Computed values

At the r²SCAN+rVV10 level, La2BiO2 [Cmce, #64] shows a density of 7.33 g/cm³, an energy above competing phases of -108 meV/atom and a cohesive energy of 6.29 eV/atom.

At the r²SCAN+U level, InVO4 [P21/m] shows a density of 5.01 g/cm³ and an energy above competing phases of 72 meV/atom. In the lab, InVO4 (phase not stated) shows a density of 4.61 g/cm³ (crystalline phase).

According to r²SCAN+rVV10, CsAlTe2 [I4/mcm] has a density of 4.72 g/cm³ and a cohesive energy of 3.36 eV/atom.

According to DFT (PBEsol), W2OsC [R-3m, #166] has a density of 18.43 g/cm³, an energy above competing phases of 234 meV/atom and a states at Fermi level of 0.44 per eV per atom.

According to r2SCAN meta-GGA, Ba6PtGeBi [P-6, #174] has a density of 6.16 g/cm³, an energy above competing phases of 109 meV/atom, a cohesive energy of 3.37 eV/atom and a states at Fermi level of 0.89 per eV per atom.

According to r²SCAN+rVV10, Be4P2S [I-4m2, #119] has a density of 2.30 g/cm³, an energy above competing phases of 12 meV/atom and a cohesive energy of 4.25 eV/atom.

At the r²SCAN+rVV10 level, MgIn3AsSe4 [R3m] shows a density of 4.64 g/cm³, an energy above competing phases of 40 meV/atom and a cohesive energy of 3.38 eV/atom.

According to r²SCAN+rVV10, Ba5O4 [I4/m] has a density of 5.80 g/cm³, a cohesive energy of 4.96 eV/atom and a states at Fermi level of 0.316 per eV per atom.

At the rev-vdW-DF2 level, InTaS2 [P63/mmc, #194] shows a density of 7.42 g/cm³, an energy above competing phases of 20 meV/atom and a states at Fermi level of 0.38 per eV per atom.

According to r2SCAN meta-GGA, CdZn2Sb3 [Pbca] has a density of 6.48 g/cm³, an energy above competing phases of 14 meV/atom and a cohesive energy of 2.01 eV/atom.

At the r2SCAN meta-GGA level, TaNi2Zn [Fm-3m] shows a density of 11.77 g/cm³, an energy above competing phases of 24 meV/atom, a cohesive energy of 4.94 eV/atom and a states at Fermi level of 0.81 per eV per atom.

According to r2SCAN meta-GGA, Ca4LaO5 [I4/m, #87] has a density of 4.33 g/cm³, a cohesive energy of 5.75 eV/atom and a states at Fermi level of 0.20 per eV per atom.

At the r²SCAN+rVV10 level, tetradymite-type Sb2Te2Se [R-3m] shows a density of 6.18 g/cm³, an energy above competing phases of -12 meV/atom and a cohesive energy of 2.86 eV/atom.

At the HSE06 hybrid DFT level, Mo2CrB6P12 [P-62m, #189] shows a density of 4.11 g/cm³ and an energy above competing phases of 118 meV/atom.

According to revTPSS, Sc4ZrAu5 [C2/m] has a density of 10.88 g/cm³ and a states at Fermi level of 0.88 per eV per atom.

According to r²SCAN+rVV10, Be3Al2GeSe4 [C2] has a density of 4.00 g/cm³, an energy above competing phases of 100 meV/atom and a cohesive energy of 4.04 eV/atom.

According to r2SCAN meta-GGA, Nb5VBi [P4/nmm, #129] has a density of 8.86 g/cm³, an energy above competing phases of 65 meV/atom, a cohesive energy of 5.56 eV/atom and a states at Fermi level of 1.11 per eV per atom.

According to r2SCAN meta-GGA, Y3Ga5Si [P-62m, #189] has a density of 5.82 g/cm³, an energy above competing phases of -6 meV/atom, a cohesive energy of 4.24 eV/atom and a states at Fermi level of 0.32 per eV per atom.

According to r2SCAN meta-GGA, Li2HfWN4 [Pc] has a density of 7.42 g/cm³, an energy above competing phases of 9 meV/atom and a cohesive energy of 5.72 eV/atom.

At the r2SCAN meta-GGA level, Sc4Hf2Si6O19N2 [C2/m, #12] shows a density of 4.54 g/cm³ and a cohesive energy of 6.83 eV/atom.

At the OFR2 level, FeCo2Be [Fm-3m, #225] shows a density of 7.64 g/cm³ and a states at Fermi level of 0.70 per eV per atom.

At the r²SCAN+rVV10 level, InF3 [R-3c, #167] shows a density of 5.11 g/cm³ and a cohesive energy of 4.13 eV/atom. Experiment gives it a density of 4.39 g/cm³ (hexagonal, 298 K) and a cohesive energy of 4.31 eV per atom (heats of formation).

According to DFT (PBEsol), MgZr2H6 [R-3m] has a density of 4.47 g/cm³, an energy above competing phases of -28 meV/atom and a states at Fermi level of 0.13 per eV per atom.

According to r2SCAN meta-GGA, NaBa4Y2B8O18IBr2 [P42nm, #102] has a density of 4.23 g/cm³, an energy above competing phases of 58 meV/atom and a cohesive energy of 6.26 eV/atom.

According to r2SCAN meta-GGA, ZnSi8P [P-3m1] has a density of 2.67 g/cm³, an energy above competing phases of 27 meV/atom and a cohesive energy of 4.27 eV/atom.

According to r2SCAN meta-GGA, CaGe [Cmcm, #63] has a density of 3.80 g/cm³, an energy above competing phases of -48 meV/atom, a cohesive energy of 3.74 eV/atom and a states at Fermi level of 0.34 per eV per atom.

At the r2SCAN meta-GGA level, MnIrO4 [Cmmm, #65] shows a density of 8.56 g/cm³, an energy above competing phases of 35 meV/atom, a cohesive energy of 5.06 eV/atom and a states at Fermi level of 0.26 per eV per atom.

According to r2SCAN meta-GGA, SnNb3O8 [Pmmm, #47] has a density of 6.10 g/cm³, an energy above competing phases of 144 meV/atom, a cohesive energy of 6.28 eV/atom and a states at Fermi level of 0.33 per eV per atom.

According to r²SCAN+rVV10, Sr2AlWO6 [Fm-3m, #225] has a density of 6.95 g/cm³, an energy above competing phases of 41 meV/atom, a cohesive energy of 6.38 eV/atom and a states at Fermi level of 0.33 per eV per atom.

According to r2SCAN meta-GGA, YNiAl5 [P4/mmm, #123] has a density of 3.91 g/cm³, a cohesive energy of 4.30 eV/atom and a states at Fermi level of 0.29 per eV per atom.

According to r2SCAN meta-GGA, LiNbTeSe [P63mc, #186] has a density of 6.18 g/cm³, an energy above competing phases of 29 meV/atom and a cohesive energy of 4.19 eV/atom.

At the r2SCAN meta-GGA level, Ho3OsO7 [C2221, #20] shows a density of 9.39 g/cm³ and an energy above competing phases of -17 meV/atom.